We ran r²SCAN on Y3ScZn4 (R-3m, No. 166) and found that its 11 component of the elastic stiffness tensor in Voigt notation is 129 GPa, its 12 component of the elastic stiffness tensor in Voigt notation is 42.2 GPa, its 13 component of the elastic stiffness tensor in Voigt notation is 34.5 GPa, its 33 component of the elastic stiffness tensor in Voigt notation is 134 GPa, its 44 component of the elastic stiffness tensor in Voigt notation is 35.4 GPa and its 14 component of the elastic stiffness tensor in Voigt notation is -11.9 GPa.

We ran r²SCAN on PdCuSn (I4mm, No. 107) and found that its minimum Cu–Sn interatomic distance is 2.72 angstrom and its minimum Pd–Sn interatomic distance is 2.73 angstrom.

We ran r²SCAN on La2SiP4 (P21/m) and found that its lanthanum 5d occupation number per atom is 1.9, its lanthanum 4f occupation number per atom is 0.2, its occupied La 4f band centre relative to EF is -1.46 eV, its silicon 3p occupation number per atom is 2.4, its phosphorus 3p occupation number per atom is 3.7 and its occupied P 3p band centre relative to EF is -2.37 eV.

When K2NdP5O15 (Cc, No. 9) is calculated with HSE (remark: 4f levels left out), the theoretical band gap Eg is 7.22 eV.

We ran r2SCAN+rVV10 on C14H18BrNO3S (P-1) and found that its average volume per atom is 9.2 Å3/atom.

When Mg5Au4Zn (P4/mmm) is calculated with r²SCAN, the principal EFG component Vzz at the Zn site is 0.09 ×10²¹ V/m², the EFG asymmetry parameter η at the Zn site is 0.00, the magnitude of CQ(Zn) is 0.277 MHz and the highest ν_NQR(Zn) is 0.083 MHz.

We ran r²SCAN on InTi3S6 (R-3, No. 148) and found that its Im ε_inter at ħω = 0.5 eV is 1.0, its Im ε_inter at ħω = 0.75 eV is 0.51, its Im ε_inter at ħω = 1 eV is 5.9, its Im ε_inter at ħω = 1.25 eV is 8.1, its Im ε_inter at ħω = 1.5 eV is 9.1 and its Im ε_inter at ħω = 2 eV is 10.

We ran r²SCAN on LaPdGa4 (Cmcm) and found that its spectral width of the hyperbolic regime is 0.00 eV and its absorptive part ε2 of the interband dielectric function averaged from 800 to 2500 nm is 53.